DFT results

r²SCAN+rVV10 run on one Ga atom on free-standing monolayer 1H-WSe2 with two neighbouring empty Se columns (remark: not checked against measurements; leaving the opening costs more) finished: barrier to pass through the sheet from where it lands = 0.55 eV, barrier to pass through the sheet from its deepest site = 0.69 eV
harmonic transition-state theory on RPBE//rev-vdW-DF2 run on the reaction Hf(NH3)Cp2Cl* → Hf(HCl)(NH2)Cp2* on Hf/N-terminated HfN(100) (remark: only an estimate, as no saddle converged; a reactant or product has no intact minimum) finished: log10 of the forward rate constant in s⁻¹ (200 °C) = -8.1, log10 of the forward rate constant in s⁻¹ (300 °C) = -4.2, log10 of the forward rate constant in s⁻¹ (400 °C) = -1.5
HSE06 on r²SCAN geometries run on a-InGaO (In:Ga = 1:1), O atom (bonded to 1 In and 2 Ga; 3.09 Å from the defect) at interstitial H (charge +1; as a hydroxyl; nearest metals Ga at 2.5 Å, In at 2.7 Å, In at 2.7 Å, Ga at 2.8 Å and In at 3.1 Å) (remark: such values missed their lab check; a learned potential made the glass) finished: quadrupole coupling C_Q of ¹⁷O = 5.33 MHz
r2SCAN run on Co (P63/mmc), in tension along [10-11], other stresses relaxed finished: true tensile stress (at 6.2% tensile strain) = 8.19 GPa, true tensile stress (at 6.6% tensile strain) = 8.06 GPa, true tensile stress (at 6.9% tensile strain) = 7.87 GPa